We ran rVV10 on Al2Gd in Fd-3m, No. 227 and found that its formation energy from the elements is -0.53 eV/atom. When orthorhombic YF3 in Pnma is calculated with LAK, the formation energy from the elements is -4.58 eV/atom. Experimentally, it has a formation enthalpy of -1720.8 kJ/mol.